Calculated properties

[r²SCAN+rVV10] Ca3 Ga3 Ge2 Rh1 in No. 189, (10-10) slab, 17.8 Å thick: N(E) within ~0.2 eV of EF = 0.581 states/eV per atom
[MS1] Nb2 Ru1 in No. 164, (10-10) slab, 11.7 Å thick: N(E) within ~0.2 eV of EF = 0.813 states/eV per atom
[SOGGA] Pd4 Pt1 Ta2 in No. 12, (100) slab, 4.4 Å thick (remark: doubtful): N(E) within ~0.2 eV of EF = 0.650 states/eV per atom
[PBEsol] La2Ta2O5Se2 in I4/mmm, (101) surface, 4.0 Å film: N(E) within ~0.2 eV of EF = 0.716 states/eV per atom
[LDA] Co1 Rh2 Ru1 in No. 123, (110) slab, 5.6 Å thick: N(E) within ~0.2 eV of EF = 1.679 states/eV per atom, spin polarization around the Fermi energy = -26.08 %, largest local spin magnetic moment μ_spin = 1.353 Bohr magnetons
[r2SCAN] In5 Sr1 in No. 191, (10-10) slab, 17.9 Å thick: N(E) within ~0.2 eV of EF = 0.559 states/eV per atom
[mBEEF] As1 Au1 Te1 in No. 8, (010) slab, 4.0 Å thick: N(E) within ~0.2 eV of EF = 0.488 states/eV per atom
[r2SCAN] V2S3 (vanadium sesquisulfide) in No. 167, (11-20) slab, 5.6 Å thick (remark: doubtful: a missing or small moment may come from starting with too little spin, or none): N(E) within ~0.2 eV of EF = 0.805 states/eV per atom
[HISS] Ag4 Sc5 Zn1 in No. 123: N(E) within ~0.2 eV of EF = 0.524 states/eV per atom
[GAM] N1 Sc2 Zn1 in No. 63: N(E) within ~0.2 eV of EF = 0.556 states/eV per atom
[PBEsol] Bi1 Ca2 Pd2, (100)-oriented slab, thickness t ≈ 8 Å (ordered-cell indices), Mg substitution at the outermost Ca sites (remark: doubtful): N(E) within ~0.2 eV of EF = 0.366 states/eV per atom
[r2SCAN] BaHg2 in Imma, (110) surface, 8.6 Å film: N(E) within ~0.2 eV of EF = 0.899 states/eV per atom
[r²SCAN-L] ScPdSi in P-6m2, (11-20) surface, 10.6 Å film (remark: doubtful: the cells may differ in a second way, such as a distortion that only some of them made, so their differences needn't come from the stated change): N(E) within ~0.2 eV of EF = 0.463 states/eV per atom
[rVV10] HfTaS2Se2 in C2/m, sheet, 2 layers: N(E) within ~0.2 eV of EF = 0.418 states/eV per atom
[PBEsol] F6 Ni1 Rh1 in No. 148, (10-10) slab, 5.7 Å thick: N(E) within ~0.2 eV of EF = 0.706 states/eV per atom, spin polarization around the Fermi energy = -89.06 %, largest local spin magnetic moment μ_spin = 1.735 Bohr magnetons
[r2SCAN] Cu2 Pd1 Sc2 in No. 139, (100) slab, 9.9 Å thick: N(E) within ~0.2 eV of EF = 0.494 states/eV per atom